## a-InGaZnO₄ at a low density of 4.75 g/cm³, O atom (neighbours Ga at 1.83 Å (which has 3 O), In at 2.03 Å (5 O), Zn at 2.10 Å (4 O); 3.14 Å from the defect) at an O vacancy (charge 0; the missing O was bonded to 1 In, 1 Ga and 1 Zn; nearest metals In at 1.6 Å, Ga at 1.7 Å, Zn at 1.8 Å, In at 3.7 Å and Zn at 4.0 Å), broadening = 1 eV, energy calibrated to expt. ZnO peak
LAK with a full core hole on r2SCAN geometries results
remark: such values missed their lab check; a learned potential made the glass
O K-edge absorption onset at a cross section of 0.25 Mb: 530.59 eV
absorption-weighted mean photon energy ⟨E⟩ at the O K edge from 528 to 548 eV: 538.37 eV
O K-edge XANES peak energy (peak 1 of 3): 531.5 eV
O K-edge photoabsorption peak location (no. 2 of 3): 536.7 eV
E_peak (O K-edge absorption, peak 3 of 3): 539.3 eV